formula & space group & functional & reflectance (450 nm) [%] & reflectance (550 nm) [%] & reflectance (633 nm) [%] & reflectance (650 nm) [%] \\
\hline
TaNbP2 & Imm2 & DFT-r2SCAN & 45 & 49 & 49 & 49 \\
Zr6IrAu & I4/mmm & DFT-r2SCAN & 54 & 63 & 64 & 64 \\
WV & Imma & DFT-r2SCAN & 57 & 55 & 58 & 59 \\
Zn₆Au₃Ca₂ & P6̄2m & DFT-r2SCAN & 73 & 75 & 76 & 76 \\
Sn₄NiMg & I4/mcm & DFT-r2SCAN & 69 & 69 & 67 & 66 \\
MnFe4IrSi2 & P-4m2 & DFT-r2SCAN & 55 & 55 & 53 & 54 \\
nickel titanium & Pnma & DFT-r2SCAN & 52 & 53 & 53 & 54 \\
Pt₃IrCa₂Ge₄ & P4̄m2 & DFT-r2SCAN & 46 & 59 & 58 & 59 \\
Ni₂ScCaSi₄ & Amm2 & DFT-r2SCAN & 47 & 46 & 44 & 43 \\
Pt₅Pd₂P₂ & P1̄ & DFT-r2SCAN & 52 & 56 & 58 & 59 \\
Cu₂Pt₇ & P3̄1m & DFT-r2SCAN & 67 & 72 & 74 & 75 \\
AgCu₄La & F4̄3m & DFT-r2SCAN & 47 & 57 & 57 & 57 \\